r2SCAN+U gives Sr2Mn2O5 in Pbam a hole effective mass along the b axis of 2.2 m₀, an a-axis hole mass mh,a of 3.0 m₀ and a mh* along c of 3.5 m₀. r2SCAN+U+rVV10 gives Tl3MnBr6 in P-1 an effective mass of holes at 13° to the b-axis of 0.90 m₀ and a hole effective mass at 13 degrees from the direction perpendicular to the bc plane of 6.6 m₀. DFT-r2SCAN predicts that MgZn2TeO6 in C2/c has a hole effective mass along the b axis of 3.0 m₀, an effective mass of holes in a direction inclined at 19° to [101] of 3.7 m₀ and an effective mass of holes in a direction inclined at 17° to [10−1] of 9.8 m₀. r2SCAN+rVV10 predicts that Cs5I4Cl in Immm has a hole effective mass along the b axis of 0.99 m₀, an a-axis hole mass mh,a of 6.2 m₀ and a mh* along c of 23 m₀. r2SCAN+rVV10 predicts that Na6AtBr5 in C2/m has a [101] hole mass of 0.86 m₀, a [10−1] hole mass of 4.5 m₀ and a hole effective mass along the b axis of 34 m₀. r2SCAN+U predicts that Cr(PO4)F in P-1 has an effective mass of holes at 11° to the b-axis of 2.1 m₀, an effective mass of holes in a direction inclined at 7° to [10−1] of 8.8 m₀ and a hole effective mass at 21 degrees from the direction perpendicular to the bc plane of 14 m₀. r2SCAN+rVV10 predicts that C13H12Br2N2OZn in P-1 has an effective mass of holes in a direction inclined at 24° to [1−11] of 2.2 m₀, an effective mass of holes in a direction inclined at 10° to [011] of 7.7 m₀ and an effective mass of holes in a direction inclined at 23° to [11−1] of 14 m₀. r2SCAN+rVV10 gives RbInSnAs2 in C2/m a hole effective mass along the b axis of 0.091 m₀, a hole mass 4° off the a-axis of 0.43 m₀ and a mh* (4° from c*) of 10 m₀. DFT-r2SCAN gives Cu2AsPO7 in Cm a hole mass 2° off the a-axis of 2.0 m₀ and a mh* (2° from c*) of 49 m₀. r2SCAN+rVV10 gives Cs3Er3US8 in R-3m a mh (∥ ab) of 10 m₀. DFT-r2SCAN predicts that BaCuInS3 in Cmcm has an a-axis hole mass mh,a of 0.85 m₀, a mh* along c of 3.6 m₀ and a hole effective mass along the b axis of 26 m₀. r2SCAN+U gives Co2OF3 in C2/m an a-axis hole mass mh,a of 8.8 m₀ and a hole effective mass along the b axis of 9.6 m₀.